Q: What does DFT-HSE06 give for an antimony-vacancy complex (V_Si–Sb_Si) in Si (charge 0, spin 1/2, about Cs symmetry, nucleus: Si with 4 Si at 2.36 Å, 5.92 Å from the atom with the most spin) (remark: the ground state is unsure)?
A: The Voronoi atomic spin population ρ is 0.016 electrons, the atomic s spin population ρ_s (PAW sphere) is 0.001 electrons, the N_p↑ − N_p↓ in the atom's PAW sphere is 0.006 electrons and the integrated d spin density inside the atomic PAW sphere is 0.001 electrons.